Simulation summary

N on O's site in amorphous In-Ga-Zn oxide (In:Ga:Zn = 5:1:3), mean over sites, Fermi level at the conduction band minimum, against ½N2 and ½O2 / HSE (remark: a learned potential made the glass; not checked against measurements, and a related check on crystals missed; a single hole may be bound too weakly) / E^f (q = 0): 4.72 eV
Ru(C2H5)(CO)2* on Ru(10-15) / optB88-vdW//rev-vdW-DF2 (remark: the same calculation in rev-vdW-DF2 missed its lab check) / formation energy taking Ru(s), CH4(g), H2O(g) and H2(g) as the reference states: 2.36 eV
F occupying the oxygen site in amorphous 1:1:4 In-Ga-Zn oxide, O position, pre-defect bond distances (Å): 1.84 (Ga), 1.99 (Zn), 2.18 (In), 2.25 (Zn), E_C − E_F = 0, ref. ½F2 and ½O2 / HSE06 (relaxed in HSE06) (remark: a learned potential made the glass; not checked against measurements; one site in one model) / E^f (q = +1): -0.49 eV
interstitial Cl in amorphous In-Ga-Zn oxide (In:Ga:Zn = 3:2:1), at a site where it rests at charge -1 as a chloride ion, with Cl bonded to In at 2.66 Å, In at 2.75 Å, Fermi level at the conduction band minimum, against ½Cl2 / DD-PBE0 (remark: a learned potential made the glass; not checked against measurements; one site in one model; includes a lasting rearrangement of the glass) / E^f (q = -1): -0.28 eV
Pt(cod) adsorbed on Si-terminated PtSi(011) (axes b < a < c), cod: 1,5-cyclooctadiene / RPBE//rev-vdW-DF2 (remark: the same calculation in rev-vdW-DF2 missed its lab check) / formation energy w.r.t. Pt(s) + CH4(g) + H2(g): 8.22 eV
N on O's site in amorphous InGaZnO4 (cooled at 270 K/ps), at an O site originally bonded to Ga at 1.83 Å, Zn at 2.02 Å, In at 2.14 Å, In at 2.21 Å, Fermi level at the conduction band minimum, against ½N2 and ½O2 / HISS (remark: a learned potential made the glass; not checked against measurements, and a related check on crystals missed; one site in one model) / E^f (q = +1): 7.00 eV / E^f (q = -1): 3.63 eV
nitrogen incorporated in place of oxygen in an amorphous In-Ga-O network (In-to-Ga ratio of 3 to 1), mean over sites, E_F = E_c, versus ½N2 and ½O2 / HISS (remark: a learned potential made the glass; not checked against measurements, and a related check on crystals missed; a single hole may be bound too weakly) / E^f (q = 0): 4.86 eV
chlorine interstitial (Cl_i) in amorphous In-Zn oxide with In:Zn = 1:1, at a site where it rests at charge -1 as a chloride ion, with Cl bonded to In at 2.51 Å, Zn at 2.57 Å, Zn at 2.69 Å, Zn at 2.75 Å, Fermi level at the conduction band minimum, against ½Cl2 / HSE06 (relaxed in HSE06) (remark: a learned potential made the glass; not checked against measurements; one site in one model) / E^f (q = -1): 0.07 eV
self-adatom on the (331) surface of face-centered cubic copper, without surface reconstruction / RPBE (remark: not checked against measurements) / formation energy E_f, bulk reference: 0.28 eV
interstitial O2 in amorphous InGaZnO_x (In:Ga:Zn = 3:1:1), cavity-adjacent position occupied in the 0 charge state by spin-triplet O2, both O atoms uncoordinated by metal, ε_F at the CBM, chemical potential taken from O2 gas / DD-PBE0 (remark: a learned potential made the glass; not checked against measurements, and a related check on crystals missed; without dispersion; one site in one model) / E^f (q = 0): 1.21 eV
interstitial N2 in amorphous In-Zn-O (In:Zn = 1:3), next to a cavity, relaxed structure at charge 0: N2 molecule bound to Zn through one N at 2.26 Å, other N not metal-bound, E_F at CBM, vs. N2(g) / r²SCAN (remark: a learned potential made the glass; not checked against measurements; without dispersion; one site in one model; includes a lasting rearrangement of the glass) / E^f (q = 0): 1.73 eV
H adatom on the Rh(111) surface with an initial CN areal density of 2.0 nm⁻², surface cell area 1.01 nm² / RPBE//rev-vdW-DF2 (remark: the same calculation in rev-vdW-DF2 missed its lab check on clean surfaces) / H2(g)-referenced formation energy: -0.33 eV / adsorption energy relative to that on the clean surface (positive = destabilized): 0.04 eV